First-principles data

Q: What does r2SCAN+rVV10 give for a cubic BaF2(111)/orthorhombic CsO(010) stack?
A: The work of separation is 0.547 J/m², the shortest distance across is 2.58 Å and the interface dipole is 0.867 eV.

Q: What does r2SCAN+rVV10 give for a L-Mg2NF(001)/rhombohedral KErS2(10-14) stack?
A: The work of separation is 1.23 J/m², the shortest distance across is 2.33 Å and the interface dipole is 0.359 eV.

Q: What does r2SCAN+rVV10 give for a cubic KMgF3(100)/cubic BaSnO3(100) stack?
A: The work of separation is 2.03 J/m², the shortest distance across is 1.97 Å and the interface dipole is 0.876 eV.

Q: What does r2SCAN+rVV10 give for a cubic CdS(110)/tetragonal Zn3P2(100) stack, coincidence cell 2?
A: The work of separation is 1.33 J/m², the shortest distance across is 2.30 Å and the interface dipole is -0.0171 eV.

Task: estimate the r2SCAN+rVV10 result for a Cu3Au-type NbIr3(100)/cubic ZnTe(100) stack (remark: this method failed a lab check: work of separation).
Answer: work of separation 2.59 J/m²

Task: estimate the r2SCAN+rVV10 result for P-3m1 MgBr2(0001) on Fm-3m LiF(100).
Answer: work of separation 0.186 J/m², shortest distance across 3.27 Å and interface dipole 0.0377 eV

Task: estimate the r2SCAN+rVV10 result for Fm-3m TiN(100) on R-3c InF3(01-12) (remark: this method failed a lab check: work of separation).
Answer: work of separation 1.25 J/m²

Q: What does r2SCAN+rVV10 give for P6222 TaGe2(10-11) on P63mc AlN(10-10), fit 2 (remark: this method failed a lab check: work of separation)?
A: The work of separation is 1.60 J/m².

Task: estimate the r2SCAN+rVV10 result for a MgCu2-type HfMo2(111)/hexagonal Ta4AlC3(0001) stack.
Answer: work of separation 5.81 J/m², shortest distance across 2.82 Å and contact potential -0.207 eV

Task: estimate the r2SCAN+rVV10 result for a cubic BaO(100)/B1 LiF(100) stack.
Answer: work of separation 0.630 J/m², shortest distance across 2.01 Å and interface dipole -0.999 eV

Q: What does r2SCAN+rVV10 give for Pm-3m BaZrO3(100) on C2/c Li3TaO4(001)?
A: The work of separation is 2.27 J/m², the shortest distance across is 2.04 Å and the interface dipole is -0.709 eV.

Task: estimate the r2SCAN+rVV10 result for a face-centered cubic Pt(100)/anti-ThCr2Si2-type Gd2BiO2(101) stack, coincidence cell 4.
Answer: work of separation 2.51 J/m², shortest distance across 2.65 Å and contact potential 2.17 eV